DFT results

1. Rh2Si (space group Pnma), interstitial C next to a vacancy of Rh, vacancy on the 4c Rh site whose nearest neighbor is Si at 2.39 Å: RPBE (remark: not checked against measurements) ΔE_f relative to the most stable C site (Rh-rich limit set by E_f = 0 for a native defect) 2.99 eV, ΔE_f relative to the most stable C site (Si-rich limit set by E_f = 0 for a native defect) 0.28 eV, ΔE_f relative to the most stable C site (midpoint chemical potentials) 1.04 eV
2. Al6Re (space group Cmcm, #63), C_{i}–Va_{Re} center: PBEsol (remark: not checked against measurements; a host atom left its site as it relaxed; may depend on the cell's size) ΔE_f relative to the most stable C site (Al-rich limit set by E_f = 0 for a native defect) 0.00 eV, ΔE_f relative to the most stable C site (Re-rich limit set by E_f = 0 for a native defect) 1.81 eV, ΔE_f relative to the most stable C site (midpoint chemical potentials) 0.51 eV